Q: What does r²SCAN on HSE06 geometries give for Mg on Zn's site next to Sn on Zn's site in wurtzite ZnO in P63mc (charge +1, spin 1/2, about Cs symmetry, nucleus: O with 1 Mg at 1.96 Å and 3 Zn at 1.97 to 2.02 Å, 3.18 Å from the atom with the most spin) (remark: probably depends on the cell's size; in a test radical the isotropic part was over 25% off the all-electron value)?
A: The ¹⁷O isotropic hyperfine coupling constant is -21.7 MHz and the ¹⁷O anisotropic hfi parameter (A∥ − a)/2 is -1.10 MHz.